| crystal | symmetry | case | theory | remark | result |
|---|---|---|---|---|---|
| monoclinic lithium silver magnesium fluoride Li2Ag2MgF6 | C2/m, monoclinic | - | r2SCAN meta-GGA | - | V_zz(Mg) 0.56 ×10²¹ V/m²; electric field gradient asymmetry η at the magnesium nucleus 0.10; absolute value of eQV_zz/h at the magnesium nucleus 2.68 MHz; maximum magnesium nuclear quadrupole resonance (NQR) frequency 0.803 MHz |
| monoclinic PuICl | C2/m, monoclinic | - | r²SCAN+rVV10 | - | magnetic moment at the Pu site 5.18 μB; magnetic moment at the I site -0.04 μB |
| monoclinic zirconium titanium cobalt antimonide ZrTiCo2Sb2 | Pm, monoclinic | - | r2SCAN meta-GGA | - | calculated smallest direct band-gap energy E_g,dir 1.22 eV; calculated E_g^SOC 1.17 eV |
| tetragonal lanthanum magnesium gold germanide LaMg2AuGe | I4mm, tetragonal | - | r2SCAN meta-GGA | - | R at λ = 450 nm 55 %; R at λ = 550 nm 56 %; R at λ = 633 nm 61 %; R at λ = 650 nm 61 % |
| tetragonal BaCdAsF | P4/nmm, tetragonal | - | r2SCAN meta-GGA | - | energy separation ΔE to the next valence band 0.00 eV |
| Ca5Au4Ga | P4/mmm | - | r2SCAN meta-GGA | - | atomic volume 23.7 A^3/atom |
| tetragonal SrMgSn intermetallic | P4/nmm, tetragonal | - | r2SCAN meta-GGA | - | L* value 80; CIELAB red-green coordinate a* -6; yellowness (b*) 2; chroma C* 6 |
| orthorhombic Ra2Si5N8 | Pmn2_1, orthorhombic | - | r2SCAN meta-GGA | - | 3p orbital population per Si atom (occupied states) 1.2; centre of gravity of the occupied Si 3p states with respect to the top of the valence band -5.09 eV; 2p orbital population per N atom (occupied states) 4.6; centre of gravity of the occupied N 2p states with respect to the top of the valence band -3.31 eV |
| rhombohedral gallium chromium vanadium telluride GaCr3VTe8 | R3m, rhombohedral | - | r²SCAN+rVV10 | - | d ln μ/d ln V of the magnetic moment μ 0.58; inverse volume compressibility 45.3 GPa |
| Sr5Zn2Bi5 | C2/m | - | r²SCAN+rVV10 | - | ⟨q_Bader⟩(Sr) 1.37 e; ⟨q_Bader⟩(Zn) -0.19 e; ⟨q_Bader⟩(Bi) -1.29 e |
| CsFe2AuBr8 | C2/m | - | r²SCAN+U+rVV10 | - | calculated smallest direct band-gap energy E_g,dir 1.36 eV; calculated E_g^SOC 1.26 eV |
| triclinic Pt2Cu2Au3 intermetallic | P-1, triclinic | - | r2SCAN meta-GGA | - | imaginary part of the interband dielectric function at 0.5 eV 65; imaginary part of the interband dielectric function at 0.75 eV 38; imaginary part of the interband dielectric function at 1 eV 34; imaginary part of the interband dielectric function at 1.25 eV 30; imaginary part of the interband dielectric function at 1.5 eV 26; imaginary part of the interband dielectric function at 2 eV 18 |
| tetragonal MoRhPt intermetallic | I4mm, tetragonal | - | r2SCAN meta-GGA | - | minimum molybdenum–rhodium bond distance d_min 2.66 angstrom; nearest-neighbour spacing d(Pt–Pt) 2.74 angstrom |
| monoclinic Co2Zn intermetallic | C2/m, monoclinic | - | r2SCAN meta-GGA | - | resistivity × MFP, worst axis 13.7 ×10⁻¹⁶ Ω m²; transport spin polarization 82 % |
| tetragonal Ag5(PO4)Se | P4/nmm, tetragonal | - | r²SCAN+SOC | - | valence-band spin-splitting energy 0.00 meV; linear-in-k valence-band spin-splitting parameter 0.00 eV Å; conduction-band spin splitting 0.00 meV; spin-splitting coefficient α_CB 0.00 eV Å |
| HfRh2Pt | P4/mmm | - | r2SCAN meta-GGA | - | minimum hafnium–rhodium bond distance d_min 2.78 angstrom; minimum rhodium–platinum bond distance d_min 2.78 angstrom |
| orthorhombic rubidium potassium sodium oxide Rb2KNaO2 | Ibam, orthorhombic | - | r2SCAN meta-GGA | - | hull distance 17 meV per atom; cohesive energy E_c 2.66 eV/atom; volumetric mass density 3.62 g/cm^3 |
| YCr6S8 | R-3 | - | r2SCAN meta-GGA | - | Pugh's ratio B/G 1.93; longitudinal sound velocity 5.33 km s⁻¹; transverse acoustic velocity 2.95 km s⁻¹; average elastic wave velocity v_m 3.29 km s⁻¹; T_D 374 K; minimum lattice thermal conductivity 0.91 W/m-K |
| cubic copper titanium sulfide CuTi4S8 | F-43m, cubic | - | r2SCAN meta-GGA | - | imaginary part of the interband dielectric function at 0.5 eV 4.7; imaginary part of the interband dielectric function at 0.75 eV 5.5; imaginary part of the interband dielectric function at 1 eV 8.2; imaginary part of the interband dielectric function at 1.25 eV 10; imaginary part of the interband dielectric function at 1.5 eV 12; imaginary part of the interband dielectric function at 2 eV 7.9 |
| orthorhombic C2O2N2Br2 | P2_12_12_1, orthorhombic | - | r²SCAN+SOC | - | valence-band spin-splitting energy 0.00 meV; conduction-band spin splitting 1 meV |
| Ba5(AsO4)2(SO4)S | Pm | - | r2SCAN meta-GGA | - | modulus of rigidity (G) 28.3 GPa; E 72.8 GPa; Poisson's ratio σ 0.29; volumetric mass density 4.85 g/cm^3; inverse volume compressibility 56.8 GPa; A^U 0.04 |
| monoclinic sodium lead fluoride NaPbF5 | C2/c, monoclinic | - | r2SCAN meta-GGA | - | minimum lead–fluorine bond distance d_min 2.02 angstrom; minimum sodium–fluorine bond distance d_min 2.22 angstrom |
| orthorhombic ZrCoCu intermetallic | Cmcm, orthorhombic | - | r2SCAN meta-GGA | metallic, and in good metals electrons carry most of the heat | Pugh's ratio B/G 2.86; longitudinal sound velocity 5.43 km s⁻¹; transverse acoustic velocity 2.65 km s⁻¹; average elastic wave velocity v_m 2.98 km s⁻¹; T_D 364 K; minimum lattice thermal conductivity 1.0 W/m-K |
| hexagonal CaAuGa intermetallic | P-6m2, hexagonal | - | r2SCAN meta-GGA | - | Fermi-level DOS including spin-orbit effects 0.42 per eV per atom |
| orthorhombic lanthanum lutetium nickel silicide LaLuNi2Si4 | Amm2, orthorhombic | - | r2SCAN meta-GGA | - | N(E_F) 0.34 per eV per atom |
| Be2PH | Pm | - | r2SCAN meta-GGA | - | bulk modulus B 77 GPa |
| Y3GeC | Pnma | - | r2SCAN meta-GGA | - | calculated VBM–CBM gap 0.00 eV |
| monoclinic Ir2Zn6Ga intermetallic | C2/m, monoclinic | Ir-193 Mossbauer data | r2SCAN meta-GGA | - | isomer shift (IS) at the Ir site relative to Ir metal -1.00 mm/s |
| Ba5Au4In | P4/mmm | - | r2SCAN meta-GGA | - | unscreened plasma frequency 3.84 eV; root mean square (RMS) electron velocity on the Fermi surface 4.81 ×10⁵ m/s; product of resistivity and mean free path 17.8 ×10⁻¹⁶ Ω m²; lowest plasma frequency ω_p 3.22 eV; maximum plasma frequency 4.12 eV; ρλ product along the best axis 15.1 ×10⁻¹⁶ Ω m² |
| Hf3Co2Ru | P4/mmm | - | r2SCAN meta-GGA | - | total magnetic moment per atom 0.33 μB per atom |
| trigonal cesium zinc plutonium chloride CsZnPuCl6 | P312, trigonal | - | r²SCAN+rVV10 | - | magnetic moment at the Pu site 4.70 μB |
| orthorhombic NbRhPt4 intermetallic | Cmmm, orthorhombic | - | r2SCAN meta-GGA | - | total magnetic moment per atom 0.07 μB per atom |